{"formula": "sapphire (Al₂O₃)", "case": "C–La complex (C(O)–La(Al)), lowest-energy structure taken separately for each charge", "xc": "DD-r2SCAN", "remark": "the supercell may bias an open shell's anisotropy; not checked against measurements", "slope of the formation energy with tensile biaxial strain in the (001) plane (charge -1, Fermi level at the valence band top) [meV/%]": -925, "slope of the formation energy with tensile strain under uniaxial stress along [100] (charge -1, Fermi level at the valence band top, minimum over orientations) [meV/%]": -352, "slope of the formation energy with tensile strain under uniaxial stress along [100] (charge -1, Fermi level at the valence band top, maximum over orientations) [meV/%]": -307}
{"formula": "ordered Hf₀.₅Zr₀.₅O₂", "sg": "Pc, monoclinic", "case": "Ga–Ta complex (Ga(Hf)–Ta(Hf)), atomically ordered alloy, global-minimum geometry for each charge state q", "xc": "DD-r2SCAN", "remark": "the supercell may bias an open shell's anisotropy; not checked against measurements", "slope of the formation energy with tensile biaxial strain in the (001) plane (charge -1, Fermi level at the valence band top) [meV/%]": 36, "slope of the formation energy with tensile strain under uniaxial stress along [100] (charge -1, Fermi level at the valence band top) [meV/%]": 13}
{"formula": "α-quartz SiO2", "sg": "P3221", "case": "F on O's site next to Mg on Si's site, in its lowest form at each charge", "xc": "HSEsol", "remark": "the supercell may bias an open shell's anisotropy; not checked against measurements", "slope of the formation energy with tensile biaxial strain in the (001) plane (charge 0) [meV/%]": -51, "slope of the formation energy with tensile strain under uniaxial stress along [100] (charge 0, minimum over orientations) [meV/%]": -32, "slope of the formation energy with tensile strain under uniaxial stress along [100] (charge 0, maximum over orientations) [meV/%]": -5}
{"formula": "monoclinic HfO2", "sg": "P21/c", "case": "N on O's site next to Nb on Hf's site, in its lowest form at each charge", "xc": "HSE", "remark": "the pair may not be bound; the supercell may bias an open shell's anisotropy; not checked against measurements", "slope of the formation energy with tensile biaxial strain in the (001) plane (charge -2, Fermi level at the valence band top) [meV/%]": -123, "slope of the formation energy with tensile strain under uniaxial stress along [100] (charge -2, Fermi level at the valence band top) [meV/%]": -111}
{"formula": "beta-Ga2O3", "sg": "C2/m", "case": "Fe on Ga's site next to Zr on Ga's site, in its lowest form at each charge", "xc": "r²SCAN", "remark": "the supercell may bias an open shell's anisotropy; not checked against measurements", "slope of the formation energy with tensile biaxial strain in the (001) plane (charge 0) [meV/%]": -163, "slope of the formation energy with tensile strain under uniaxial stress along [100] (charge 0) [meV/%]": -43}